crystal; system; functional; remark; isotropic ¹⁴N hfcc [MHz]; ¹⁴N anisotropic hyperfine constant b (A∥ = a + 2b) [MHz]; ¹⁴N NQCC [MHz]; nuclear quadrupole coupling asymmetry η; Voronoi spin population of the atom [electrons]; s contribution to the site's PAW-sphere spin magnetisation [electrons]
wurtzite aluminum nitride; nearest-neighbor Ti_Al–Zr_Al pair, charge 0, spin 1, about Cs symmetry, nucleus: N with 3 Al at 1.88 to 1.92 Å, 1 Ti at 2.04 Å and 1 Zr at 2.70 Å, 2.04 Å from the atom with the most spin; hybrid DFT (HSE06); the ground state is unsure; -2.23; -0.60; -0.87; 0.73; 0.057; -0.002